Simulation summary

ordered Sn0.25Ge0.75Te0.25Se0.75 (space group No. 6) (+0.8% biaxial strain in the (001) plane) was studied in rVV10, where its cell length a equals 4.598 Å, its lattice parameter b equals 4.138 Å, its cell parameter along the c axis equals 11.61 Å, its ρ_calc equals 5.270 g/cm³, its nearest-neighbor distance averaged over all atoms equals 2.668 Å and its shortest center-to-vertex distance in the Te coordination polyhedron equals 2.813 Å.